the gas-phase abstraction SiH(CH3)3 + CF3 → SiH(CH2)(CH3)2 + CHF3 / ωB97X-D3(BJ) / entropy of activation at 298 K and 1 bar (doublet pathway, from separated reactants): -144.9 J/(mol K) / ZPE contribution to ΔH‡ relative to the separated reactants on the doublet surface: -10.9 kJ/mol
insertion Si(CH3)4(g) + SiHCl(g) → CH3SiHClSi(CH3)2CH3(g) / ωB97X-D3(BJ) / molar activation entropy from infinitely separated reactants along the singlet reaction path at 1 bar and 298 K: -165.0 J/(mol K) / ΔZPE‡ (singlet, relative to separated reactants): 9.0 kJ/mol
oxidative addition reaction Pt(CH3)2(CO) + H2O → PtH(CH3)2(OH)(CO) in the gas phase / ωB97X-D3(BJ) / molar activation entropy from infinitely separated reactants along the singlet reaction path at 1 bar and 298 K: -154.6 J/(mol K) / ΔZPE‡ (singlet, relative to separated reactants): 0.6 kJ/mol
gas-phase formation of WCl2F3 and HCl from WCl3F2 and HF by protonolysis / ωB97X-D3(BJ) / entropy of activation at 298 K and 1 bar (doublet pathway, from separated reactants): -148.1 J/(mol K) / ZPE contribution to ΔH‡ relative to the separated reactants on the doublet surface: -3.0 kJ/mol